First-principles data

Within PBE0-D3(BJ), the gas-phase reaction PdCp(allyl) + H2 → Pd(allyl)H + CpH is found to have a magnitude of the transition state's imaginary frequency of 1193 cm-1, a H-H distance in the transition state (breaking bond) of 1.129 Å, a Pd-C distance in the transition state (breaking bond) of 2.850 Å, a C-H distance in the transition state (forming bond) of 1.414 Å and a Pd-H distance in the transition state (forming bond) of 1.649 Å. Within transition-state theory on rev-vdW-DF2//r2SCAN+rVV10, the reaction O-H* + BCl3 → O-BCl2* + HCl on a-Al2O3 slab with 7.2 surface OH per nm² (1.11 nm² slab cell, gas phase at 10 Pa) (remark: this method missed its lab check on sticking probabilities; a lower path may exist; includes a surface proton's move; one patch of a glass that a learned potential made; other bonds change too; the saddle may be that of another motion; the slab has a lower form; with estimated vibrations) is found to have a log10 of the net rate per site in s⁻¹, ignoring competing reactions (150 °C) of 4.3, a log10 of the net rate per site in s⁻¹, ignoring competing reactions (250 °C) of 4.3, a log10 of the net rate per site in s⁻¹, ignoring competing reactions (350 °C) of 4.3 and a log10 of the net rate per site in s⁻¹, ignoring competing reactions (450 °C) of 4.2. Within transition-state theory on r2SCAN+rVV10, WCl5 adsorbed on a full inhibitor layer of (dimethylamino)trimethylsilane (bound by SiMe3(NMe2) + H* → SiC3H9* + C2H7N; 2.8 per nm²), less one molecule per cell, on a-SiO2 slab with 4.1 surface OH per nm² (1.45 nm² slab cell, gas phase at 10 Pa) (remark: not checked against measurements; one patch of a glass that a learned potential made; the slab has a lower form; with estimated vibrations) is found to have a log10 of the equilibrium fractional coverage by the intact molecule, ignoring reactions (400 °C) of -7.3. the aqueous conversion of [Sc(C3H2O4)(H2O)4]⁺ (octahedral, singlet, ligand bound by 2 carboxyl O) to [Sc(C3H2O4)(H2O)5]⁺ (capped trigonal prismatic, singlet, ligand bound by 2 carboxyl O) (balanced by liquid water; ligand, in any protonation state: malonate) was studied in ωB97M-V/SMD//B3LYP-D4 with 12 explicit outer waters and a learned potential's vibrations (remark: not checked against measurements; unsure by about 10 kJ/mol), where its standard Gibbs energy change at 25 °C equals 13.0 kJ/mol. Within LDA, ZrO2 (polar orthorhombic, Pca2_1) co-doped with Gd on 3.12% and Sc on 3.12% of cation sites, with charge-compensating vacancies on 1.56% of the O sublattice (zero external stress, single Zr30GdScO63 SQS cell, lowest-lying free (unconstrained) switching path found, 32-f.u. cell) (remark: not checked against measurements) is found to have a switching barrier of 22.7 meV per formula unit. the B(OH)2-OSi(OH)3 + HCl reaction in water (B–O cleavage, borosilicate glass cluster model) (microsolvated by 3 additional H2O, c(preassociated etchant) = 1 mol/L, associative path) was studied in ωB97M-V/SMD//B3LYP-D4 (remark: this method missed its lab check; the change with temperature is unreliable), where its Gibbs energy barrier at 80 °C (largest rise from the reactants or any minimum reached first) equals 100.9 kJ/mol and its log10 of the Eyring rate per bond in s⁻¹ (80 °C, 1 mol/L of preassociated etchant) equals -2.1. An O atom (bonded to 1 In and 3 Zn; 2.84 Å from the defect) at an O vacancy (charge 0; the missing O was bonded to 4 Zn; nearest metals Zn at 1.7 Å, Zn at 1.9 Å, Zn at 2.1 Å, Zn at 2.8 Å and Zn at 2.9 Å) in amorphous In-Zn mixed oxide with a molar In-to-Zn ratio of 1:5 was studied in r2SCAN (remark: such values missed their lab check; a learned potential made the glass; it may ionize in a larger cell), where its quadrupole coupling C_Q of ¹⁷O equals -1.35 MHz and its field-gradient asymmetry η equals 0.60. *Co(CO)3(NO) → *Co(CO)3 + *NO on the Si-terminated (111) facet of CoSi2 was studied in harmonic transition-state theory on RPBE//rev-vdW-DF2 (remark: the path may rise further; only an estimate, as no saddle converged; the reactant is unbound in this method, so this means little), where its log10 of the forward rate constant in s⁻¹ (200 °C) equals 3.7, its log10 of the forward rate constant in s⁻¹ (300 °C) equals 5.1 and its log10 of the forward rate constant in s⁻¹ (400 °C) equals 6.2. The etch step (*Si)GeBr3 + H(g) → *Si• + GeHBr3(g) (H• breaking the last Ge-Si back bond, from the Ge side) on Si(111) whose top-layer Si atoms each carry one H (simulation cell with a 1.15 nm² cross-section parallel to the surface) was studied in HSE06-D3(BJ)//r2SCAN+rVV10 with a CCSD(T) cluster correction (remark: not checked against measurements), where its adsorption energy before reaction (negative if bound) equals 0.00 eV and its reaction energy (from the separated reactants to the separated products) equals -0.30 eV. Within r2SCAN, P substituting for Cu at the (211) twin boundary in θ-CuAl2 (solute replacing Cu at 0.7 Å from the GB plane, coverage of 1 atom per 0.74 nm²) (remark: not checked against measurements) is found to have a segregation energy from a substitutional site in bulk CuAl2 (negative if bound) of -0.21 eV. Within r2SCAN ΔSCF on r2SCAN+rVV10 geometries, a Br atom (bonded to Hf, and to Hf of the surface; one of 3 alike) of intact adsorbed HfBr4 on OH-terminated m-HfO2(-111) (terminal OH: 2.3 nm⁻², bridging OH: 2.3 nm⁻²) (areal coverage of 0.76 per square nanometer) (remark: its lab check passed, but had no case like this; at best metastable, as a reacted form is lower; a bond of the surface opens) is found to have a core-level Br 3d5/2 binding energy (from the vacuum level of the adsorbate-free surface, calibrated to one measured line) of 73.92 eV. Within PBEsol + Boltzmann transport with a constant mean free path, hexagonal HfB2 (DFT-r2SCAN optimised crystal structure) (remark: the same calculation in r2SCAN missed its lab check) is found to have an ordinary weak-field Hall coefficient at 295 K (negative if electron-like) (field along a) of -17.6 ×10⁻¹⁰ m³/C, an ordinary weak-field Hall coefficient at 295 K (negative if electron-like) (field along c) of -10.7 ×10⁻¹⁰ m³/C and an ordinary weak-field Hall coefficient at 295 K (negative if electron-like) (averaged over directions) of -15.3 ×10⁻¹⁰ m³/C. A Zr atom (bonded to 4 N, and to O of the surface) of intact adsorbed Zr(NMe2)4 on amorphous InGaZnO4 surface with OH at an areal density of 6.9 nm⁻² (areal coverage of 0.86 per square nanometer) was studied in HSE06 ΔSCF on r2SCAN+rVV10 geometries (remark: not checked against measurements; one small patch, and a learned potential made the glass; the surface is metastable, as it has a lower form; at best metastable, as a reacted form is lower; less sure for a transition metal in a compound), where its core-level Zr 3d5/2 binding-energy shift (relative to Zr bonded to 4 N in gaseous Zr(NMe2)4) equals 0.27 eV. Within RPBE//rev-vdW-DF2, HCO* dissociation to CO* + H* at the (10-11) surface of ruthenium (remark: not checked against measurements) is found to have a reaction energy (each species adsorbed separately) of -0.81 eV. Within r2SCAN+rVV10//rev-vdW-DF2, BHF2* dissociation to BHF* + F* at the (110) surface of molybdenum (remark: the same calculation in rev-vdW-DF2 missed its lab check) is found to have an activation barrier from the adsorbed reactant of 0.33 eV and an energy of the transition state relative to the gas-phase reactant of -1.09 eV. Within ωB97M-V/SMD//B3LYP-D4 with no outer waters, aqueous [Ba(H2PO4)(H2O)8]⁺ (tricapped trigonal prismatic, singlet, ligand bound by 1 phosphoryl O, protonated at phosphoryl O ×2; ligand, in any protonation state: phosphate) is found to have a Wiberg bond order from Ba to the ligand's phosphoryl O of 0.05 and a highest Wiberg bond order from Ba to water of 0.04. Within ωB97M-V/SMD//B3LYP-D4, Si–O scission in Si(OH)3-OH(aq) by HF + H3O⁺ (microsolvated by 3 additional H2O, c(preassociated etchant) = 1 mol/L, associative path) (remark: this method missed its lab check; the change with temperature is unreliable) is found to have a Gibbs energy barrier at 80 °C (largest rise from the reactants or any minimum reached first) of 70.4 kJ/mol and a log10 of the Eyring rate per bond in s⁻¹ (80 °C, 1 mol/L of preassociated etchant) of 2.5. the gas-phase dissociation GaCl(NMe2) → GaCl + NMe2 was studied in ωB97M-V//ωB97X-D3(BJ) (remark: not checked against measurements), where its bond dissociation energy at 0 K equals 0.73 eV. Al substituting for Si adjacent to a C vacancy defect in 4H-SiC (4H polytype, charge -2, spin 1/2, on the hexagonal site of Si and the quasi-cubic site of C, about Cs symmetry, nucleus: C with 3 Si at 1.84 to 1.86 Å and 1 Al at 2.05 Å, 3.57 Å from the atom with the most spin, mean of 2 alike) was studied in r2SCAN on HSE06 geometries, where its net spin on the atom (in its Voronoi cell) equals 0.017 electrons. Within PBEsol, the band of the symmetric stretch of H bonded to two Si (one mode per cell) at the reacting site after the step Si2H6(g) → Si2H5* + H* (at the two atoms of one dimer (bare Si and bare Si)) on clean Si0.75Ge0.25(001)-2×1 (cell covering 2.4 square nanometres) (remark: not checked against measurements; the product may have lower forms; rough, from few k-points) is found to have an infrared intensity (per cell, summed over both in-plane directions) of 50 km/mol. Within RPBE//rev-vdW-DF2, the surface reaction H2O_ads + I_ads → HI_ads + OH_ads on Ru/Si-terminated CsCl-structure RuSi(110) is found to have an activation barrier from the separately adsorbed reactants of 1.11 eV. A freestanding 0.21-nm-thick (110)-oriented thin film of RhAl [Pm-3m] (thickness 1 ML, temperature 300 K, current direction [001]) was studied in PBEsol on rescaled r2SCAN geometries (remark: not checked against measurements), where its ballistic conductance per width equals 4.00 G₀/nm, its ballistic conductance per cross-sectional area equals 1.48 ×10¹⁵ S/m², its ratio to the bulk's ballistic conductance per area equals 3.06, its ratio to the bulk's conductivity (at the same constant relaxation time) equals 1.68 and its share of the ballistic conductance in the majority spin channel equals 25 %. Within transition-state theory on rev-vdW-DF2//r2SCAN+rVV10, tetrakis(ethylmethylamido)hafnium adsorbed on a full inhibitor layer of (dimethylamino)trimethylsilane (bound by SiMe3(NMe2) → SiC5H14N* + ½ H2; 2.0 per nm²), less one molecule per cell, on bare W(110) (1.48 nm² cell) (remark: not checked against measurements; with estimated vibrations) is found to have a Arrhenius activation energy of molecular desorption (250 °C) of 1.75 eV, a log10 of the rate constant of molecular desorption in s⁻¹ (150 °C) of 3.3, a log10 of the rate constant of molecular desorption in s⁻¹ (250 °C) of 7.3 and a log10 of the rate constant of molecular desorption in s⁻¹ (350 °C) of 10.0. Within HSE06, O vacancy with added Cl near the amorphous HfO2/amorphous In3GaZn2O8 interface (within non-crystalline In3GaZn2O8, 0.5 Å from interface no. 1) (remark: one site in one model; not checked against measurements) is found to have a binding energy (positive if bound) relative to a free Cl atom (charge +1 before and after) of 3.71 eV and a binding energy (positive if bound) relative to a free Cl atom (Fermi level at the CBM of amorphous In3GaZn2O8) of 2.60 eV. the formation of the CO⁺/Pt(C2H4)(CO)2⁻ ion pair in electron collisions with free Pt(C2H4)(CO)3 molecules was studied in PBE0-D3(BJ)//ωB97X-D3(BJ) (remark: not checked against measurements), where its thermochemical threshold energy at 0 K equals 13.75 eV. Within ωB97M-V//ωB97X-D3(BJ), dissociative electron ionisation of an isolated CHBrI2 molecule into CHI2⁺, atomic bromine and 2 outgoing electrons is found to have a thermochemical threshold energy at 0 K of 10.26 eV. An O atom (neighbours Zn at 1.95 Å (which has 4 O), Zn at 2.02 Å (4 O), In at 2.10 Å (6 O), In at 2.19 Å (4 O); 3.03 Å from the defect) at interstitial H (charge -1; as H on metal; nearest metals Zn at 1.7 Å, In at 1.9 Å, Zn at 2.7 Å, Ga at 2.9 Å and Zn at 3.4 Å) in a-In–Ga–Zn–O with cation ratio In:Ga:Zn = 1:1:2 was studied in LAK ΔSCF on r2SCAN geometries (remark: not checked against measurements; a learned potential made the glass; usually not the lowest form at this charge; includes a lasting rearrangement of the glass; without the cell's charged background, about 0.2 eV higher per unit of positive charge), where its core-level O 1s binding-energy shift (relative to its element's mean in the defect-free film) equals -0.34 eV. The reaction Co(HCOO)2* + 2 H* (on O) → Co vacancy holding 2 H + Co(HCOO)2(g) at a top Co atom (originally bonded to 5 O) on pristine CoO(100) surface (simulation cell with a 1.42 nm² cross-section parallel to the surface) was studied in rev-vdW-DF2//r2SCAN+rVV10 (remark: not checked against measurements; a structure isn't fully relaxed; its electronic state is in doubt), where its desorption energy of the etch product equals 3.12 eV. the elementary step CH3NH2* → CH3* + NH2* over the Si termination of C49-TiSi2(021) indexed with a < c < b was studied in harmonic transition-state theory on rev-vdW-DF2 (remark: this method missed its lab check on barriers), where its log10 of the forward rate constant in s⁻¹ (200 °C) equals -0.2, its log10 of the forward rate constant in s⁻¹ (300 °C) equals 2.3, its log10 of the forward rate constant in s⁻¹ (400 °C) equals 4.1, its log10 of the backward rate constant in s⁻¹ (300 °C, per site at unit coverages) equals -12.5 and its log10 of the reaction probability per collision from the gas (300 °C) equals -6.0. the gas-phase reaction CoF → Co + F was studied in a collision-limit estimate on PBE0-D3(BJ) (remark: not checked against measurements), where its log10 of an upper bound on the high-pressure rate constant in s⁻¹ (200 °C) equals -30.2, its log10 of an upper bound on the high-pressure rate constant in s⁻¹ (300 °C) equals -22.3 and its log10 of an upper bound on the high-pressure rate constant in s⁻¹ (400 °C) equals -16.6. Within one-shot HSE06 on r2SCAN+rVV10 orbitals and geometries, a vacuum-separated Hf0.5Zr0.5O2 (112) slab containing 8 cation planes and constructed from the tetragonal structure (space group P42/nmc) (+3% equibiaxial strain, adsorbate-free, plane-by-plane Hf/Zr alternation, hkl relative to a 3.6 × 3.6 × 5.2 Å cell) (remark: not checked against measurements) is found to have an energy of the equally strained crystal that it was cut from relative to the bulk monoclinic (P21/c) phase without strain of 168.6 meV per cation. gaseous Mo(EtCp)2H (name: bis(ethylcyclopentadienyl)hydridomolybdenum) was studied in B2GP-PLYP-D3(BJ)//ωB97X-D3(BJ) (remark: not checked against measurements; a ground state's spin is unsure), where its adiabatic ionization energy equals 5.86 eV.